Computed values

formula & symmetry & method & formation energy [eV atom⁻¹] \\
\hline
hexagonal Zr6MnInBi & P-6, #174 & GGA-PBEsol & -0.29 \\
tetragonal TaRhCoCd & I-4m2, #119 & GGA-PBEsol & -0.15 \\